First-principles data

copper containing dissolved tantalum at 500 kelvin by r²SCAN -> grain-boundary segregation free energy ΔG_seg -0.606 eV, strongest segregation energy -0.716 eV, ΔV per solute atom 7.861 Å³
W in Co at 800 K by r²SCAN -> grain-boundary segregation free energy ΔG_seg -0.334 eV, strongest segregation energy -0.733 eV, ΔV per solute atom 4.712 Å³
molybdenum containing dissolved cobalt at 700 kelvin by r²SCAN -> grain-boundary segregation free energy ΔG_seg -0.950 eV, strongest segregation energy -1.295 eV, ΔV per solute atom -3.508 Å³
La in Al at 400 K by r²SCAN -> grain-boundary segregation free energy ΔG_seg -1.858 eV, strongest segregation energy -2.381 eV, ΔV per solute atom 27.032 Å³
tungsten containing dissolved bromine at 900 kelvin by r²SCAN -> grain-boundary segregation free energy ΔG_seg -1.821 eV, strongest segregation energy -3.204 eV, ΔV per solute atom 1.502 Å³
silver containing dissolved thallium at 900 kelvin by r²SCAN -> grain-boundary segregation free energy ΔG_seg -0.222 eV, strongest segregation energy -0.418 eV, ΔV per solute atom 7.466 Å³
titanium containing dissolved palladium at 600 kelvin by r²SCAN -> grain-boundary segregation free energy ΔG_seg -0.324 eV, strongest segregation energy -0.396 eV, ΔV per solute atom -4.194 Å³
aluminum containing dissolved manganese at 900 kelvin by r²SCAN -> grain-boundary segregation free energy ΔG_seg -0.109 eV, strongest segregation energy -0.162 eV, ΔV per solute atom -4.150 Å³
iridium containing dissolved chlorine at 550 kelvin by r²SCAN -> grain-boundary segregation free energy ΔG_seg -1.973 eV, strongest segregation energy -2.087 eV, ΔV per solute atom 4.091 Å³
cobalt containing dissolved titanium at 650 kelvin by r²SCAN -> grain-boundary segregation free energy ΔG_seg -0.477 eV, strongest segregation energy -0.900 eV, ΔV per solute atom 4.325 Å³
C impurity in HCP Co at T = 500 K by r²SCAN -> grain-boundary segregation free energy ΔG_seg -0.443 eV, strongest segregation energy -0.658 eV, ΔV per solute atom 7.041 Å³
rhodium containing dissolved cadmium at 700 kelvin by r²SCAN -> grain-boundary segregation free energy ΔG_seg -0.625 eV, strongest segregation energy -0.918 eV, ΔV per solute atom 4.739 Å³